Computed values

Calculations on aluminium oxide [R-3c] (corundum-type structure, in biaxial tension in (0001), equal strains in the plane, free along its normal) with RPBE yield a true stress averaged over the two in-plane directions at ε_biax = 12% of 40.9 GPa and a true stress averaged over the two in-plane directions at ε_biax = 14% of 43.9 GPa.